Computed values

When an In atom (with a share of the trapped electrons; neighbours O at 2.20, 2.20, 2.21 and 2.29 Å; nearest metal Zn at 2.64 Å; 1.67 Å from the defect) at an O vacancy (charge 0; the missing O was bonded to 1 In, 1 Ga and 2 Zn; nearest metals In at 1.7 Å, Zn at 1.9 Å, Zn at 2.1 Å, Ga at 2.6 Å and In at 3.3 Å) in InGaZnO$_4$ in the amorphous phase is calculated with LAK on r2SCAN geometries (remark: such values missed their lab check, which had only other elements; a learned potential made the glass), the ¹¹⁵In C_Q is -168 MHz and the asymmetry η$_Q$ of the quadrupole coupling tensor is 0.46.